Computed values

crystal & functional & remark & result \\
\hline
the reaction SiF* → F* + Si* on Mo(110) & RPBE//rev-vdW-DF2 & - & intrinsic activation energy of the surface step, from the adsorbed reactant 1.19 eV \\
the reaction cyclo[C(C(CH2)(CH3))CHCHC(CH3)CHCH]* → cyclo[C(C(CH)(CH3))CHCHC(CH3)CHCH]* + H* on Ru(0001) & RPBE//rev-vdW-DF2 & - & intrinsic activation energy of the surface step, from the adsorbed reactant 0.46 eV; energy of the activated complex relative to the reactant in the gas phase -0.67 eV \\
elementary step CNC(CH₃)(O)NC* + * → CH₃C(O)NC* + CN* on Rh(111) & rev-vdW-DF2 & this method missed its lab check & intrinsic activation energy of the surface step, from the adsorbed reactant 0.05 eV \\